Formula & Space group & System & Theory & Remark & Result & measured \\
\hline
monoclinic BeAlF5 & C2/c & temperature: 300 & Boltzmann equation in r2SCAN & - & direction-averaged lattice contribution to the thermal conductivity at 300 K from Boltzmann transport theory at the r2SCAN level 8.31 W/m-K; r2SCAN phonon thermal conductivity κ_ph in the direction of poorest heat conduction at 300 K 4.60 W/m-K; highest-to-lowest directional ratio of lattice thermal conductivity κ_l at 300 K obtained by solving the BTE with r2SCAN force constants 2.50; mean relative spectral width of the phonon modes at 300 K from Boltzmann transport theory at the r²SCAN level 1.56 %; fractional contribution of intermode tunnelling to κ_ph at T = 300 K from the phonon Boltzmann equation in r2SCAN 6.27 % & - \\
orthorhombic CsRb2InAs2 & Ibam & temperature: 300 & Boltzmann equation in r2SCAN+rVV10 & - & direction-averaged lattice contribution to the thermal conductivity at 300 K from Boltzmann transport theory at the r2SCAN level 0.49 W/m-K; smallest eigenvalue of the κ_L tensor at 300 K (r2SCAN-BTE) 0.37 W/m-K; highest-to-lowest directional ratio of lattice thermal conductivity κ_l at 300 K obtained by solving the BTE with r2SCAN force constants 1.73; mean phonon Γ/ω (r2SCAN+vdW, 300 K) 5.1 %; off-diagonal share of the phonon thermal conductivity at 300 K (r2SCAN including dispersion interactions) 23 % & - \\
monoclinic Sr3WO6 & P21/c & temperature: 300 & Boltzmann equation in r2SCAN & - & direction-averaged lattice contribution to the thermal conductivity at 300 K from Boltzmann transport theory at the r2SCAN level 1.78 W/m-K; smallest eigenvalue of the κ_L tensor at 300 K (r2SCAN-BTE) 1.68 W/m-K; highest-to-lowest directional ratio of lattice thermal conductivity κ_l at 300 K obtained by solving the BTE with r2SCAN force constants 1.15; mean relative phonon linewidth at 300 K (r2SCAN) 4.6 %; r2SCAN coherence fraction κ_C/(κ_P + κ_C) at 300 K 26 % & - \\
zinc-blende CdSe & F-43m & temperature: 300 & Boltzmann equation in r2SCAN+rVV10 & - & direction-averaged lattice contribution to the thermal conductivity at 300 K from Boltzmann transport theory at the r2SCAN level 7.07 W/m-K; smallest eigenvalue of the κ_L tensor at 300 K (r2SCAN-BTE) 7.07 W/m-K; highest-to-lowest directional ratio of lattice thermal conductivity κ_l at 300 K obtained by solving the BTE with r2SCAN force constants 1.00; mean phonon Γ/ω (r2SCAN+vdW, 300 K) 2.6 %; fractional contribution of intermode tunnelling to κ_ph at T = 300 K from the phonon Boltzmann equation in r2SCAN 2.09 % & CdSe (P63mc): thermal conductivity 9 W/(m K) (300 K, approximate) \\
tetragonal La4Bi2Mn2O4Te & I4/mmm & temperature: 300 & Boltzmann equation in r2SCAN & without scattering by spins & direction-averaged lattice contribution to the thermal conductivity at 300 K from Boltzmann transport theory at the r2SCAN level 3.91 W/m-K; r2SCAN phonon thermal conductivity κ_ph in the direction of poorest heat conduction at 300 K 1.54 W/m-K; lattice thermal conductivity anisotropy κ_max/κ_min at 300 K (r2SCAN) 3.3 & - \\
monoclinic Cu2Ta3NbO11 & Cc & temperature: 300 & Boltzmann equation in r2SCAN & - & direction-averaged lattice contribution to the thermal conductivity at 300 K from Boltzmann transport theory at the r2SCAN level 2.12 W/m-K; mean relative spectral width of the phonon modes at 300 K from Boltzmann transport theory at the r²SCAN level 3.13 %; fractional contribution of intermode tunnelling to κ_ph at T = 300 K from the phonon Boltzmann equation in r2SCAN 33.24 % & - \\
orthorhombic Ba2GeAs2P2 & I212121 & temperature: 300 & Boltzmann equation in r2SCAN & - & direction-averaged lattice contribution to the thermal conductivity at 300 K from Boltzmann transport theory at the r2SCAN level 1.29 W/m-K; smallest eigenvalue of the κ_L tensor at 300 K (r2SCAN-BTE) 1.05 W/m-K; highest-to-lowest directional ratio of lattice thermal conductivity κ_l at 300 K obtained by solving the BTE with r2SCAN force constants 1.55; mean relative spectral width of the phonon modes at 300 K from Boltzmann transport theory at the r²SCAN level 2.44 %; fractional contribution of intermode tunnelling to κ_ph at T = 300 K from the phonon Boltzmann equation in r2SCAN 12.79 % & - \\
orthorhombic KAgZn2As2Se6 & I222 & temperature: 300 & Boltzmann equation in r2SCAN & - & direction-averaged lattice contribution to the thermal conductivity at 300 K from Boltzmann transport theory at the r2SCAN level 0.52 W/m-K; smallest eigenvalue of the κ_L tensor at 300 K (r2SCAN-BTE) 0.45 W/m-K; highest-to-lowest directional ratio of lattice thermal conductivity κ_l at 300 K obtained by solving the BTE with r2SCAN force constants 1.24; mean relative phonon linewidth at 300 K (r2SCAN) 4.0 %; r2SCAN coherence fraction κ_C/(κ_P + κ_C) at 300 K 35 % & - \\